Th3Sn2 (P4/mbm), (100) surface by PBE → workfunction 3.43 eV